r²SCAN run on a-In-Zn-O (cation ratio In:Zn = 1:5), O atom (bonded to 1 In and 3 Zn at 1.94 to 2.23 Å), quenched sample no. 3, free of defects (remark: such values missed their lab check; a learned potential made the glass) finished: oxygen-17 quadrupolar coupling C_Q = -2.40 MHz, η_Q = 0.56
optB88-vdW//rev-vdW-DF2 run on Mo(PF3)6 adsorbed on the H-precovered (2.4 nm⁻²), Si-terminated (112) surface of tetragonal MoSi2, supercell area of 1.65 nm² (remark: the same calculation in rev-vdW-DF2 missed its lab check on clean surfaces) finished: ΔE_ads (negative for stable adsorption) = -0.78 eV, ΔΔE_ads vs. clean surface (positive = weaker binding) = -0.05 eV